Simulation summary

| Formula | Space group | Case | Functional | Computed min. direct gap [eV] |
|---|---|---|---|---|
| CdTe3Zn2 (100) surface | Cmc2_1, #36 | d_slab = 13.1 Å | HISS | 2.860 |
| As2GaK2Na | - | (010)-oriented film, roughly 7 angstroms thick | DFT-PBEsol | 0.827 |
| ordered MgSe0.5Te0.5 (11-20) surface | P3m1, #156 | d_slab = 11.0 Å | DFT-HSE06 | 3.276 |
| W2RuSe4 | P-1 | (010) surface, 13.2 Å film | DFT-HSE06 | 1.234 |